| Crystal | System | Theory | Remark | Result |
|---|---|---|---|---|
| amorphous In-Ga-Zn oxide (In:Ga:Zn = 5:1:6) | In atom (bonded to 5 O; 2.12 Å from the defect) at an O vacancy (charge +2; the missing O was bonded to 4 In; nearest metals In at 1.7 Å, In at 2.1 Å, In at 2.3 Å, In at 2.5 Å and Zn at 3.2 Å) | HSE06 on r2SCAN geometries | such values missed their lab check, which had only other elements; a learned potential made the glass; includes a lasting rearrangement of the glass | ¹¹⁵In quadrupolar coupling constant C_Q 199 MHz |
| gas-phase reaction Ru(acac)2(CO)2 → Ru(acac)(CO)2 + acac | acac: acetylacetonate | r2SCAN-D4//PBE0-D3(BJ) | not checked against measurements | heat of reaction, ΔH, at 298 K 317.5 kJ mol⁻¹ |
| a-GaZnO (Ga:Zn = 1:5) | O atom (bonded to 1 Ga and 2 Zn; 3.53 Å from the defect) at an O vacancy (charge +2; the missing O was bonded to 1 Ga and 3 Zn; nearest metals Zn at 2.1 Å, Zn at 2.2 Å, Zn at 2.3 Å, Ga at 2.4 Å and Zn at 3.5 Å) | HSE06 on r2SCAN geometries | such values missed their lab check; a learned potential made the glass; includes a lasting rearrangement of the glass | nuclear quadrupole coupling constant C_Q of ¹⁷O 4.47 MHz |
| gaseous NbF2Cl | name: chlorodifluoroniobium | ωB97M-V//ωB97X-D3(BJ) | - | ΔE$_{relax}$ (cation, neutral geometry → cation geometry) -0.32 eV |
| monoclinic (P21/c) ZrO2 with Ba on 6.25% of the cation sites and Mo on 6.25% of the cation sites | stress-free, one quasi-random Zr28Ba2Mo2O64 cell | LDA | not checked against measurements | average ion-clamped dielectric constant ε$_{∞}$ 5.57 |
| gas-phase negative ion formation via e⁻ + SO$_{2}$I$_{2}$ → SOI$_{2}$⁻ + O | - | ωB97M-V//ωB97X-D3(BJ) | not checked against measurements | thermodynamic energy threshold E$_{thr}$ at 0 K 1.15 eV |
| Ce-doped polar orthorhombic HfO$_{2}$ (Pca2₁) with Ce on 6.25% of cation sites | Hf$_{30}$Ce$_{2}$O$_{64}$ SQS (one configuration), (111) film, in-plane strain 0% biaxial, single domain, long axis labelled 1, polarization axis labelled 3 with its sense taken from the fluorite parent | r²SCAN | not checked against measurements | elastic tensor component C$_{44}$ 93 GPa; elastic tensor component C$_{55}$ 87 GPa; elastic tensor component C$_{66}$ 128 GPa |
| hydrolysis in liquid water of the Si–C linkage of a SiF$_{3}$-CH$_{3}$ cluster representing a low-dielectric-constant organosilicate | neat H₂O, associative path, 3 added explicit H₂O | DLPNO-CCSD(T)/CBS//B3LYP-D4 plus ωB97M-V/SMD solvation | this method missed its lab check | Gibbs free energy of association of the separated reactants into the reactant complex at 25 °C 24.6 kJ mol⁻¹; ΔG$_{TS1}$ relative to the sum of the isolated reactants (Si–O bond making, T = 25 °C) 39.5 kJ mol⁻¹; ΔG of the adduct intermediate with respect to the separate reactants at 25 °C 34.3 kJ mol⁻¹; G(TS2) − ΣG(isolated reactants) for Si–C breaking with 2 H transfers at 25 °C 166.3 kJ mol⁻¹; relative free energy of the product complex (PC) at 25 °C, with the sum of the isolated reactants set to zero -48.1 kJ mol⁻¹ |
| free pair of neutral lithium and platinum atoms | vs. E$_{cm}$, classical scattering on the repulsive part of V(r), lowest state found | scalar-relativistic LDA | not checked against measurements | diffusion cross section at 100 eV 2.06 Å²; diffusion cross section at 300 eV 1.15 Å²; diffusion cross section at 1000 eV 0.532 Å²; diffusion cross section at 3000 eV 0.227 Å² |
| an extra Mo atom in amorphous GeSe2 | mean over cells' lowest sites | r2SCAN+rVV10 on r2SCAN geometries | not checked against measurements; a learned potential made the glass; the guest binds to a flaw of the glass in some cells | (+1/0) thermodynamic transition level above the valence band edge 0.36 eV |
| OH-terminated α-cristobalite SiO$_{2}$(101) (4.9 single silanols/nm²) | etch step (*CH2)(*O)2SiF + HF(g) → (*O)2SiF2 + *CH3 (HF breaking the Si-C back bond; CH2 in place of one of the site's O neighbours), 1.63 nm² supercell | r2SCAN+rVV10 | this method missed its lab check on barriers | intrinsic activation energy (relative to the adsorbed reactant) 2.33 eV; TS energy relative to separated reactants 1.61 eV; activation energy of the reverse reaction 2.24 eV |
| amorphous Si$_{3}$N$_{4}$ with 4.3×10¹⁴ cm⁻² NH$_{2}$ and 4.3×10¹⁴ cm⁻² NH | Mo(CO)6 adsorbed on a full inhibitor layer of acetic acid (bound by AcOH + NH2* → C2H3O2* + NH3; 4.3 per nm²), less one molecule per cell,, surface cell area 1.16 nm² | r2SCAN+rVV10 | one patch of a glass that a learned potential made; the slab has a lower form | d$_{min}$(O_molecule–H_surface) 2.58 Å; vertical position of the precursor's Mo atom relative to the topmost non-hydrogen atom of the unperturbed layer, positive above 1.0 Å; net Bader charge on the adsorbed molecule -0.03 e |